First-principles data

We ran r2SCAN+D3(BJ) on In2AlGaO6 (space group Cm, monoclinic) and found that its average distance between Ga and its 4 nearest neighbours is 1.867 Å and its average distance between Al and its 4 nearest neighbours is 1.795 Å. When the Tl2Cu2HfS4(0 1 0) surface (space group C2/m, monoclinic) (film thickness 5.6 Å) is calculated with LDA (remark: doubtful: it includes the strain energy of another functional's geometry), the surface energy σ is 0.78 J m⁻². We ran r2SCAN on Mg8Zn2S8TeSe (space group Cm, monoclinic) and found that its formation energy is -1.45 eV atom⁻¹. When a (100) film of BaMgAu2Zn (about 9 Å thick, with Ag for the outermost Au) is calculated with PBEsol, the theoretical bandgap is 0.00 eV. We ran HISS on a thin film exposing the (110) face of Ir5CoAl4 (thickness ≈ 8 Å, Ni substituted for the outermost Co) (remark: doubtful: the cells may be in different spin or electronic states, so their differences needn't come from the stated change) and found that its spin polarisation near the Fermi level is 10.83 % and its highest spin magnetic moment among all atomic sites is 2.366 μ_B. We ran PBEsol on an Al-for-Ga substitution (Al_Ga) (5-fold site) in Ca2Ir4ZnGa3 (space group P-4m2, tetragonal) (6.67% Al doping) and found that its average DOS within approximately ±0.4 eV of the Fermi level is 0.404 states/eV per atom. When the Rh5Zn4Si(1 0 1) surface (space group P4/mmm, tetragonal) (film thickness 5.8 Å) is calculated with r2SCAN+D3(BJ), the surface energy σ is 2.60 J m⁻². When the V2CGe(11-20) surface (space group R3m, rhombohedral) (film thickness 4.4 Å) is calculated with PBEsol, the surface energy σ is 2.75 J m⁻². When a Sn-for-Ge substitution (Sn_Ge) (site 1 of 3) in Sc2Pt3IrGe4 (space group C222, orthorhombic) (1 out of 12) is calculated with MACE-MPA-0 (machine-learned potential), the energy of substitution is 0.27 eV. When a two-dimensional crystal of RhSb3S8 (space group R-3m, rhombohedral) (2L) is calculated with HSEsol, the workfunction is 5.31 eV. When MgHgGa2Al2S6Se2 (space group P1) is calculated with revPBE0 (remark: doubtful: it includes the strain energy of another functional's geometry), the HgGaAlS3Se–MgGaAlS3Se mixing energy (P1 endmembers as reference) is 0.405 meV atom⁻¹. We ran r2SCAN on cubic Laves phase TmAl2 and found that its average DOS within approximately ±0.4 eV of the Fermi level is 1.757 states/eV per atom, its spin polarisation near the Fermi level is -71.82 % and its highest spin magnetic moment among all atomic sites is 1.566 μ_B.